Simulation summary

Formula  System  Functional  Remark  BE(O 1s) relative to E_vac of the surface prior to adsorption (single-line experimental calibration) [eV]  O 1s relative binding energy (substrate line set to zero) [eV]
dehydrated amorphous SiO2 with strained, exposed Si sites and 1.4 free OH/nm²  O atom (bonded to C and Al, and to Si of the surface) of intact adsorbed AlMe2(OiPr), coverage 0.69 per nm²  HSE06 ΔSCF on r2SCAN+rVV10 geometries  its lab check passed, but had no case like this; one small patch, and a learned potential made the glass; the surface is metastable, as it has a lower form; at best metastable, as a reacted form is lower  538.85  0.69